La₂Te (I4/mmm, #139), (101) face, outermost layer half a plane of La, subsurface La and Te by r²SCAN+rVV10 -> perpendicular relaxation of the outermost lanthanum atoms away from the slab's central plane -0.13 Å
Ba₆PdAg (P3̄1c, #163), (101̄0) face, outermost layer Ba₄Ag, subsurface Ba₄Pd₂ by r2SCAN -> perpendicular relaxation of the outermost barium atoms away from the slab's central plane -0.05 Å, perpendicular relaxation of the outermost silver atoms away from the slab's central plane 0.13 Å